Computed values

At the r2SCAN meta-GGA level, Pd9V2Y (P4/mmm, tetragonal) shows a maximum spin moment within an atomic sphere of 1.74 μ_B.

At the r2SCAN meta-GGA level, IrCeSi2 (Cmcm, orthorhombic) shows a maximum spin moment within an atomic sphere of 0.67 μ_B.

According to r2SCAN meta-GGA, ZnV6 (R-3, rhombohedral) has a maximum spin moment within an atomic sphere of 0.65 μ_B.

At the r2SCAN meta-GGA level, TiZr2S4 (C2/m, monoclinic) shows a maximum spin moment within an atomic sphere of 0.84 μ_B.